Simulation summary

Q: What does BEEF-vdW give for MnNi4 (space group I4/m, #87)?
A: The magnetic moment per atom is 1.14 Bohr magnetons per atom.
In experiments on Ni0.8Mn0.2 (alloy), the saturation moment per atom is 0.43 μB (96 K, at elevated temperature, not extrapolated to 0 K, magnetization).

Q: What does DFT-PBEsol give for Cu3BrI2 (space group Imm2) (remark: doubtful)?
A: The ε_s is 8.2.

Q: What does DFT-PBEsol give for Cs3NbO4 (space group Imm2, #44)?
A: The formation enthalpy is -2.23 eV atom⁻¹.

Q: What does M11 give for Ba2Ge2AsP3 (space group C2) (-1.6% uniaxial strain along [001])?
A: The calculated E_gap is 4.68 eV.

Task: estimate the DFT-PBEsol result for LuInH4F2 (space group I4/mmm, #139).
Answer: m_h* (harmonic average over directions) 0.465 mₑ

Task: estimate the DFT-PBEsol result for Ga2O3 (space group C2/m, #12).
Answer: mean atomic volume 11.0 Å3/atom

Q: What does DFT (r2SCAN) give for Sr2ScRuO6 (space group C2/m)?
A: The formation enthalpy is -2.80 eV atom⁻¹.

Task: estimate the DFT (LDA) result for SrCr2O5 (space group P21/m, #11) (keeping the SrV2O5 lattice).
Answer: density of states N(E) averaged over approximately E_F ± 0.4 eV 0.463 states/eV per atom, spin polarization near the Fermi level 11.16 % and largest local spin magnetic moment μ_spin 1.873 μ_B

Task: estimate the DFT (r2SCAN) result for LaPtSbO6 (space group P-31m, #162).
Answer: electron band mass 0.65 mₑ

Q: What does DFT (r2SCAN) give for Ni7Ge3Si (space group P-6m2, #187)?
A: The density of states N(E) averaged over approximately E_F ± 0.4 eV is 0.501 states/eV per atom.

Task: estimate the DFT-PBEsol result for HfTa2Mn3 (space group P4/mmm, #123).
Answer: density of states N(E) averaged over approximately E_F ± 0.4 eV 0.701 states/eV per atom

Task: estimate the DFT (r2SCAN) result for MgPb2Zn3Te6 (space group P3m1, #156).
Answer: m_h* (harmonic average over directions) 0.479 mₑ

Task: estimate the hybrid DFT (HSE06) result for B2Sc3N4P (space group I-4m2, #119).
Answer: calculated E_gap 1.27 eV

Q: What does hybrid DFT (HSE06) give for Pb2Mg5S4Se3 (space group R3m) (remark: doubtful: it includes the strain energy of another functional's geometry)?
A: The formation enthalpy is -1.14 eV atom⁻¹.

Q: What does DFT-PBEsol give for CsNaO8BrCl (space group R3m, #160)?
A: The electron band mass is 0.98 mₑ.

Task: estimate the optB86b-vdW result for PbZnSe2 (space group I-42d, #122).
Answer: formation enthalpy -0.47 eV atom⁻¹